Simulation summary

crystal  symmetry  functional  reflection dip wavelength λ$_{dip}$ [nm]  reflectivity at the dip [%]
tetragonal Ru3 Ti2 Y1  P4/mmm  r2SCAN  510  54
Ca2PdGa5  Cmcm  r2SCAN  410  56
cubic Bi1 Ni6 Sc12  Im-3  r2SCAN  670  48
Zn5Ga2Al  Pbam  r2SCAN  640  79
tetragonal Ag3 Zr2  P4/nmm  r2SCAN  560  52
Ba6In2N  Fm-3m  r2SCAN  440  21
tetragonal Ti1 V1  P4/nmm  r2SCAN  460  47
orthorhombic Ge2 Mg2 Ni1 Rh1  Ibam  r2SCAN  420  35
hexagonal Al1 Hf3  P6$_{3}$/mmc  r2SCAN  580  50
tetragonal La1 Pt2 Si1 Sn1  P4/nmm  r2SCAN  410  35
cubic Al1 Ga1 Ni1 Pd1  F-43m  r2SCAN  560  29
tetragonal As1 Ca1 Pt3  I4mm  r2SCAN  520  46
hexagonal Ga2 Pt3  P6$_{3}$/mmc  r2SCAN  690  51
rock-salt tin arsenide  -  r2SCAN  500  74
hexagonal Pb3 Sb1 Zr5  P6$_{3}$/mcm  r2SCAN  560  43
hexagonal Au3 La2 Zn6  P-62m  r2SCAN  500  58